Task: estimate the r²SCAN result for SnSi2Ge2 (Cm).
Answer: density ρ 4.472 g/cm3, nearest-neighbor distance averaged over all atoms 2.438 Å, unit-cell edge length a 13.48 Å, lattice constant b 4.062 Å, c 9.954 Å and angle β between the conventional lattice vectors a and c 119.3 degrees